[transition-state theory on r²SCAN+rVV10 (no better than guessing on published processes)] bare W(110) versus amorphous Si₃N₄ with surface densities of 4.3 nm⁻² NH₂ and 4.3 nm⁻² NH, initial uptake of HfCl4 after the inhibitor (dimethylamino)trimethylsilane (100 Pa; a full layer wherever it stays), precursor partial pressure 10 Pa (remark: this method missed its lab check on sticking probabilities; first steps on ideal surfaces, not a film's selectivity; one patch of a glass that a learned potential made; the slab has a lower form; this approach missed its lab check on selectivity; uptake on Si3N4 may be too high; uptake on W(110) is rough): log10 of the uptake selectivity for W(110) over Si₃N₄ (ratio of rates) at 150 °C = -4.2, log10 of the uptake selectivity for W(110) over Si₃N₄ (ratio of rates) at 250 °C = -4.3, log10 of the uptake selectivity for W(110) over Si₃N₄ (ratio of rates) at 350 °C = -4.4